First-principles data

Within r2SCAN+rVV10, Si substituting for Zr at the 180° domain wall on (010) in ferroelectric orthorhombic (Pca2_1) ZrO₂ (with the tetragonal pattern reversed and the polar layers in register, which is locally Pbca, charge 0, defect at (0, 0, 0) of the non-polar parent's cell, one defect per 54 Å² of wall) is found to have a shortest silicon bond at the most stable domain-wall position of 1.68 Å, a q_Bader(Si) at the most stable domain-wall site of 3.27 e, a shortest bond distance around Si in the more stable domain of 1.68 Å and a Bader partial charge of the silicon atom in its preferred domain of 3.27 e.